Calculated properties

HSE06 gives a Si vacancy with added 3 H near the interface of SiO2 on Si(001) (model 2) (2.7 Å into the Si from interface 1) (remark: one site in one model; includes a wider rearrangement of the stack; not checked against measurements) a binding energy (positive if bound) relative to 3 separate atoms of interstitial H 7.0 Å into the Si (Fermi level at the VBM of Si) of 4.64 eV, a binding energy (positive if bound) relative to 3 separate atoms of interstitial H 7.0 Å into the Si (Fermi level at mid-gap of Si) of 6.11 eV and a binding energy (positive if bound) relative to 3 separate atoms of interstitial H 7.0 Å into the Si (Fermi level at the CBM of Si) of 5.14 eV.